DFT results

compound, symmetry, case, theory, result
Pd5AuBi, P4/mmm, -, DFT-PBEsol, wavenumber of the lowest-lying optical phonon at the Brillouin zone centre (negative if imaginary) 74.85 cm-1
Ba2CoAuN, #123, -, DFT-PBEsol, density of states within about 0.2 eV of the Fermi energy 0.456 states/eV per atom
Fe4CoGa5, #123, -, LDA (VWN), density of states within about 0.2 eV of the Fermi energy 1.004 states/eV per atom; electron spin polarization in an energy window around E_F -64.92 %; largest atomic spin magnetic moment 0.706 Bohr magnetons
PbCdSe2, #156, -, MACE-MPA-0 (machine-learned potential), wavenumber of the lowest-lying optical phonon at the Brillouin zone centre (negative if imaginary) 13.37 cm-1
Ni8B3C, #89, -1.2% isotropic strain within the (110) plane, DFT-PBEsol, calculated band gap 0.00 eV
LaNiO4, #2, -, DFT-PBEsol, magnetization M 0.16 μ_B/atom
NiAs-type NbS, #194, at p = 7.5 GPa, PBEsol+DMFT, maximum dynamically screened moment of a d shell in the paramagnetic state 0.108 Bohr magnetons; highest instantaneous on-site magnetic moment of the d electrons 1.687 Bohr magnetons; quasiparticle mass enhancement 1.113
AlAsO4, #20, -, GLLB-SC, calculated band gap 7.72 eV
ordered W0.5Mo0.5O3, #123, at p = 5 GPa, DFT-PBEsol, density of states within about 0.2 eV of the Fermi energy 0.173 states/eV per atom
Mg2CuGaSe4, #82, at p = 6 GPa, hybrid DFT (HSE06), CBM effective mass 0.19 m_0
Ti2ZnGa3, Cmmm, -, MACE-MPA-0 (machine-learned potential), wavenumber of the lowest-lying optical phonon at the Brillouin zone centre (negative if imaginary) 110.0 cm-1
TiV2Ge2, #127, -, PET-MAD-S 1.6 (machine-learned potential), wavenumber of the lowest-lying optical phonon at the Brillouin zone centre (negative if imaginary) 130.3 cm-1